| Crystal | Space group | Case | Functional | Substitution energy E$_{sub}$ [eV] |
|---|---|---|---|---|
| orthorhombic MnAl$_{6}$ | - | point defect $\mathrm{Ni_{Mn}}$, substituted fraction x = 1/4 | r2SCAN meta-GGA | -0.49 |
| ScTl$_{2}$BiS$_{4}$ | P2/m | point defect $\mathrm{Se_{S}}$ (6-fold site), substituted fraction x = 1/16 | r2SCAN meta-GGA | 0.19 |
| La$_{3}$Cu$_{2}$Al$_{3}$ | P2$_{1}$/m | point defect $\mathrm{Pb_{Al}}$ (9-fold site), substituted fraction x = 1/12 | DFT (PBEsol) | -0.29 |
| InS | - | point defect $\mathrm{Ge_{In}}$ in a sheet, substituted fraction x = 1/18 | DFT (PBEsol) | 1.43 |